HSE06 on r2SCAN geometries gives an O atom (bonded to 2 In and 1 Zn; 3.82 Å from the defect) at interstitial H (charge -1; as a hydroxyl; nearest metals Zn at 2.3 Å, Zn at 2.5 Å, In at 2.8 Å, In at 2.8 Å and Zn at 2.9 Å) in amorphous multicomponent oxide with In, Ga and Zn cations in a mole ratio of 3:1:2 (remark: such values missed their lab check; a learned potential made the glass; it may ionize in a larger cell; metals trap two of the electrons, and in HSE06 such forms are almost never as stable as charge +1) a NQCC C_Q for ¹⁷O of 5.45 MHz. LAK on r2SCAN geometries predicts that an O atom (bonded to 4 In; 3.26 Å from the defect) (the higher in coupling of 2 such) at interstitial H (charge +1; as a hydroxyl; nearest metals In at 2.4 Å, In at 2.6 Å, In at 2.7 Å, In at 2.7 Å and Ga at 2.9 Å) in amorphous In-Ga oxide (In:Ga = 2:1) (remark: such values missed their lab check; a learned potential made the glass) has a NQCC C_Q for ¹⁷O of -1.83 MHz.